Calculated properties

Crystal	Symmetry	System	Theory	Remark	Result
pair of neutral K and Cr atoms in vacuum	-	lowest electronic state found, relative to the separate atoms	scalar-relativistic CCSD(T)	not checked against measurements	interaction energy (1.8 Å apart) 3.774 eV
amorphous SiOC (9 at.% C, no H, modeled as Si42C10O64)	-	reaction Si-O + NH3 → Si-NH2 + H-O of one molecule with one Si-O bond, at the bond with the lowest transition state found	PBE0-D3(BJ) on r²SCAN+rVV10 geometries	barely checked against measurements; the glass is a bond-switching model; probably about 0.2 eV too low, to judge by coupled cluster on molecules; includes the molecule's move from another atom, where it may react more easily	activation barrier (from the molecule's lowest state beside the bond) 0.66 eV
the reaction Rh(EtCp)(chd)* + O* → Rh(cyclo[C(CHCH3)CHCHCHCH])(chd)* + OH* on Rh(111)	-	chd: 1,3-cyclohexadiene	rev-vdW-DF2	this method missed its lab check	activation barrier from the separately adsorbed reactants 1.06 eV
hydroxylated (-111)-oriented monoclinic HfO2 surface with 2.3 × 10¹⁴ terminal and 2.3 × 10¹⁴ bridging OH per cm²	-	band of the bend of OH bonded to two Hf (mixed with the skeletal bend at OH bonded to two Hf; symmetric Hf-O stretch of OH bonded to two Hf; the 5th highest in wavenumber of 5 such; 2 modes per cell) at the reacting site before the step O-H* + O-HfCl3* → (O)2HfCl2* + HCl (earlier: HfCl4 binds at O-H and loses Cl as HCl), 1.3 nm² cell	GGA-PBEsol	such values missed their lab check in r2SCAN+rVV10; less sure, as it couples to atoms that were held	harmonic wavenumber (intensity-weighted mean) 481 cm-1
the Al vacancy on Al/Sc-terminated L12 Al3Sc(100)	-	ideal cut, lowest-energy termination	r²SCAN	this method missed its lab check on pure metals' adatoms; uses lower magnetic states in which it wasn't relaxed	migration barrier 2.69 eV; activation energy of diffusion, formation plus migration (stoichiometric crystal at 300 °C) 3.80 eV
gas-phase reaction PH2(OEt) → PH + EtOH	-	-	r²SCAN-D4//PBE0-D3(BJ)	not checked against measurements	reaction enthalpy at 298 K 214.0 kJ/mol
B4 Ir4 La1	P42/n, No. 86	r2SCAN structure	LAK + Boltzmann transport with a constant mean free path	the same calculation in r2SCAN missed its lab check; so anisotropic that a polycrystal's value can lie far from the mean	ordinary weak-field Hall coefficient at 295 K (negative if electron-like) (field along a) 4.90 ×10⁻¹⁰ m³/C; ordinary weak-field Hall coefficient at 295 K (negative if electron-like) (field along c) -34.7 ×10⁻¹⁰ m³/C; ordinary weak-field Hall coefficient at 295 K (negative if electron-like) (averaged over directions) -8.28 ×10⁻¹⁰ m³/C
4H-SiC	-	indium replacing silicon (In_Si), on the hexagonal site of Si, net spin 1 μB at charge 0 and 0 μB at charge -1	DD-r²SCAN	such barriers missed their lab check, and real ones can be far lower	Marcus capture barrier (hole capture at charge -1) 0.05 eV
Al1 Cu3	Pmmn, No. 59	Cu randomly substituted for Al, 6.2 per 100 lattice sites, or 25% of the Al sites	GGA-PBEsol	-	density of states at the Fermi level 0.30 states/(eV atom)
clean GaN (11-20) facet	-	reaction Al (adatom) + Ga (top layer) → Al (top layer) + Ga (adatom) (an adatom's exchange into the top layer), 1.14 nm² cell	rev-vdW-DF2//r²SCAN+rVV10	not checked against measurements; its electronic state is in doubt	activation barrier 1.21 eV; reverse barrier 2.93 eV
alpha-Al2O3	R-3c	Ir on Al's site, net spin 1 μB at charge +1 and 0 μB at charge 0	r²SCAN	-	mass-weighted displacement ΔQ between the charge states (+1/0) 0.87 amu^½ Å; largest displacement of an atom between the charge states (+1/0) 0.07 Å
Pbcn-phase HfO2 with Sn substituting 3.12% of the cations	-	stress-free, one quasi-random Hf31SnO64 cell	r²SCAN+rVV10	-	effective coordination number of Sn 5.9; mean bond length of Sn 2.066 Å; effective coordination number of Hf 5.9; mean bond length of Hf 2.081 Å; effective coordination number of O 2.9; mean bond length of O 2.081 Å